Simulation summary

Formula & Symmetry & System & Functional & Remark & γ_surf [J/m²] \\
\hline
monoclinic Cd3Hg2Se2Te3 & Cm & (010) facet, 4.5-Å-thick slab & DFT-r2SCAN & - & 0.19 \\
Rh2MoO6 & P42/mnm & (001) surface, 9.0 Å film & DFT-r2SCAN & - & 1.57 \\
tetragonal Ta2WCu & P4/mmm & (110) facet, 11.5-Å-thick slab & DFT-r2SCAN & - & 2.63 \\
TaSnSe2 & P63/mmc & (11-20) surface, 8.5 Å film & DFT-HSE06 & doubtful: it includes the strain energy of another functional's geometry & 0.86 \\
trigonal CsInBiH & P3m1 & (11-20) facet, 7.1-Å-thick slab & DFT-PBEsol & - & 0.34 \\
trigonal RbMnVBr6 & P312 & (11-20) facet, 6.7-Å-thick slab & vdW-DF-cx & doubtful: it includes the strain energy of another functional's geometry & 0.22 \\
cubic Ni6In2N & Fm-3m & (111) facet, 13.0-Å-thick slab & N12 & doubtful: it includes the strain energy of another functional's geometry & 1.43 \\
tetragonal FePtNi2 & I-4m2 & (100) facet, 5.4-Å-thick slab & DFT-HSE06 & doubtful: it includes the strain energy of another functional's geometry & 1.99 \\
orthorhombic cesium calcium tribromide (CsCaBr3) & Cmcm & (100) facet, 6.4-Å-thick slab & PET-MAD-S 1.6+D3(BJ) (machine-learned potential) & - & 0.42 \\
VCoNi2Si5 & Imm2 & (100) surface, 7.6 Å film & PET-OMat-S (machine-learned potential) & - & 1.64 \\
Mg2CdS2Se & Cmc21 & (100) surface, 12.3 Å film & r2SCAN+D4 & doubtful: it includes the strain energy of another functional's geometry & 0.68 \\
CaLa4Au5 & P4/mmm & (110) surface, 10.4 Å film & PET-OMAD-S (machine-learned potential) & - & 0.67 \\